DFT results

Within r2SCAN+D3(BJ), Zr2TaRh (Cmmm, #65) is found to have a calculated band gap of 0.00 eV.

LiZrIrNi (F-43m) was studied in BLYP+SOC, where its calculated band gap equals 0.00 eV.

Within r2SCAN+D3(BJ)-ATM, K2CdSnS4 (I-4, #82) is found to have a calculated band gap of 2.37 eV. When K2CdSnS4 (monoclinic) is measured, the band gap is 2.2 eV.

Ba2BiSbO6 (C2/m) (+2% uniaxial strain along [100]) was studied in HSE06, where its calculated band gap equals 2.71 eV.

Within B3LYP+SOC, Ba4Y3LuO10 (Cm, #8) is found to have a calculated band gap of 4.44 eV.

Within HSE06, La2RuGe (Amm2, #38) is found to have a calculated band gap of 0.00 eV.

Within PBEsol, CdMg2Se3 (Immm) is found to have a calculated band gap of 0.64 eV.

Within BEEF-vdW, Nb7Ge (Pm-3, #200) is found to have a calculated band gap of 0.00 eV.